According to PET-OMat-S (machine-learned potential), SrPt2As2 (space group P4/nmm) (-2.4% biaxial strain in the (100) plane, other dimensions held) has a strain energy per atom of 17.86 meV/atom and a direction-averaged in-plane stress σip (positive for tension) of -6.206 GPa. At the DFT-PBE level, Cd₄S₃Te (space group Amm2) (ε_biax = +3% in the (010) plane, all other strains zero) shows a ⟨dNN⟩ of 2.651 Å, a min. S–1NN distance of 2.593 Å and a distance from S to its farthest first-shell neighbor of 2.698 Å. At the PET-OMAD-S (machine-learned potential) level, GaIn₄P₅ (space group Imm2) shows a formation enthalpy of -0.2 eV/atom. At the LAK level, Pt3In2 (space group P63/mmc) (-2.25% uniaxial strain along [0001]) shows a density of states within about 0.4 eV of the Fermi energy of 0.211 states/eV per atom, a strain energy per atom of 4.270 meV/atom and a σ_uniaxial (tensile > 0) of -3.352 GPa. According to DFT-PBE, F₄GaLi (space group R3̄m) has a computed minimum direct band gap of 4.696 eV. At the EAM (force field) level, Fe₇Pt (space group Im3̄m) shows a longitudinal sound velocity vl (polycrystalline) of 5.533 km s⁻¹, a shear sound speed (polycrystalline) of 2.884 km s⁻¹ and a θD from the mean sound velocity of 425.3 K. At the PBE0@PBE level, beta-Y2Si2O7 (space group C2/m) (+0.5% uniaxial strain along [010]) shows a computed minimum direct band gap of 7.341 eV. At the SCAN level, AsNb₃P₃Ta (space group Cm) (remark: doubtful) shows a density of states within about 0.2 eV of the Fermi energy of 0.121 states/eV per atom. At the DFT-PBE level, alpha-O₂Te shows a single-crystal elastic constant C44 of 31.96 GPa. As measured, O2Te (P43212) has a C44 of 26.5 GPa (paratellurite, single crystal, constant electric field). At the MACE-MPA-0 (machine-learned potential) level, GaP (space group P6₃/mmc) shows a formation enthalpy of 0.0 eV/atom. In the lab, GaP (sphalerite, F-43m) shows a formation enthalpy of -24.4 kcal/mol (298 K, dissociation pressure). According to PBE0, hexagonal diamond Si (+1% axial strain in the [11̄00] direction) has a computed minimum direct band gap of 2.351 eV. In experiments on unstrained Si (phase not stated), the smallest direct gap is 3.4 eV (4.2 K, at Γ point). At the SevenNet-0 (machine-learned potential) level, O₂Ti (space group P3₂21) shows a total energy with respect to the P3121 structure of 1.63 meV/atom.